Computed values

Task: estimate the r²SCAN result for Y₃AlInN₅ (#44) (remark: doubtful: the cell and its end members may not have kept one structure).
Answer: mixing energy relative to Y₃In₂N₅ and Y₃Al₂N₅ in the Immm structure 4.558 meV/atom